Computed values

r2SCAN predicts that Sc2SiS [I4_1/amd, No. 141] has a formation energy of -1.4 eV/atom. r2SCAN gives CaNd6Sc7Te14 [R-3, No. 148] a density of 6.21 g/cm³, an energy above competing phases of 55 meV/atom and a states at Fermi level of 0.53 per eV per atom. HSE06+D3 gives Rb2PbO3 [Cmc2_1, No. 36] a highest vibration at Γ, without the longitudinal shift, in HSE06 of 629 cm⁻¹, a share of the strongest infrared line in the strength of all, in HSE06 of 30 %, a strength of the strongest infrared line in HSE06 of 767 km/mol per formula unit, a strength per volume of all the infrared lines in HSE06 of 21.72 km/mol per Å³ and a frequency of the strongest infrared line in HSE06 of 395 cm⁻¹. r2SCAN gives the (001) face of Ca5Sn2Ge2Te3 [P4/mmm, No. 123] a surface energy of 0.3 J/m2. Boltzmann equation in r²SCAN gives RuBeGe [I4mm, No. 107] (temperature: 300) a mean width of the phonons, as a share of their frequency, at 300 K by the Boltzmann equation in r2SCAN of 0.61 % and a share of the lattice thermal conductivity that is tunnelling between modes at 300 K by the Boltzmann equation in r2SCAN of 0.24 %. Meep, on r²SCAN with the gap of HSE06 predicts that PbBiO2I [Cmcm, No. 63] has an efficiency of a flat lens's zone at 633 nm of 63 %. HSE06 predicts that Tl2TaNbO6 [R3, No. 146] has a theoretical band gap of 3.8 eV. MPB, on r²SCAN with the gap of HSE06 predicts that Hf9Ti2Sn5O32 [P2] has a shortest wavelength at which a waveguide's dispersion is anomalous of 566 nm. r2SCAN gives the (100) face of HgCd2ZnSb4 [P2_1, No. 4] a surface energy of 0.3 J/m2. r²SCAN+U predicts that FeCrO3 [R32, No. 155] has a density of 5.20 g/cm³ and an energy above competing phases of 21 meV/atom. As measured, FeCrO3 (R-3c) has a density of 5 g/cm³. r2SCAN gives FeCo2Be [Fm-3m, No. 225] a theoretical band gap of 0.0 eV. r2SCAN predicts that BeAl2SiN4 [I-4] (temperature: 300, grain: 20) has a lattice thermal conductivity along c at 300 K by the Boltzmann equation in r2SCAN of 123.32 W/(m K). r2SCAN predicts that the (211) surface of Mg3ZnS4 [P-43m] has a surface energy of 0.9 J/m2. Boltzmann equation in PET-OMat, on a structure that the potential relaxed and DFT didn't gives Ba2CuWO6 [I4/m, No. 87] (temperature: 300) a share of the lattice thermal conductivity that is tunnelling between modes at 300 K by the Boltzmann equation in a learned potential of 8.77 %, a share of the heat-carrying phonons' scattering that is by four-phonon collisions at 300 K by the Boltzmann equation in a learned potential of 11.6 %, a free path beyond which half of the heat is carried at 300 K by the Boltzmann equation in a learned potential of 12.2 nm, a lattice thermal conductivity along a at 300 K by the Boltzmann equation in a learned potential of 3.78 W/(m K), a lattice thermal conductivity along b at 300 K by the Boltzmann equation in a learned potential of 3.78 W/(m K) and a lattice thermal conductivity along c at 300 K by the Boltzmann equation in a learned potential of 2.36 W/(m K). strained cells' stresses (r²SCAN+rVV10) gives Cu2HgSiTe3S [Cm, No. 8] a longitudinal modulus, as AMSET was given it of 92 GPa. r2SCAN predicts that ErGa3 [Pm-3m] (remark: 4f moments left out) has a magnetic moment of 0.0 μB/atom. r²SCAN+rVV10 gives KTlIn2TeSe3 [P2_1, No. 4] a formation energy of -0.8 eV/atom. HSE06 gives 24R-SiC a formation energy of -0.3 eV/atom. In experiments on SiC (β, cubic, F-43m), the formation enthalpy is -65.3 kJ/mol, or -0.338 eV/atom (298 K). r²SCAN+DMFT at 600 K with no U on the anions and a fixed double counting predicts that FeCoP2 [P2_1/c, No. 14] has a daylight transmittance of a metal's 10 nm film by DMFT of 28 %, a weight of the conductivity under 0.5 eV by DMFT, as a share of the bands' of 92 %, an absorption coefficient at 5000 nm by DMFT of 23.3 per μm, a reflectance at 5000 nm by DMFT of 85 % and a solar absorptance of a flat surface by DMFT of 52 %. r2SCAN gives Cs4Zn6Ga3AlSnBi12 [R3m] (no spin) a theoretical band gap of 0.5 eV. r2SCAN gives Rb2Mo2O7 [P-3m1, No. 164] a density of 3.00 g/cm³, an energy above competing phases of 69 meV/atom and a cohesive energy of 5.14 eV/atom. r2SCAN predicts that SrAl2O(BO3)2 [R-3c, No. 167] has a shear modulus of 34 GPa and a Young's modulus of 92 GPa. r2SCAN predicts that La3TaO7 [Pnma, No. 62] has a bulk modulus of 111 GPa. r2SCAN predicts that Ti4Nb5Re [P4/m] has a density of 8.15 g/cm³, an energy above competing phases of 45 meV/atom, a cohesive energy of 5.87 eV/atom and a states at Fermi level of 1.19 per eV per atom.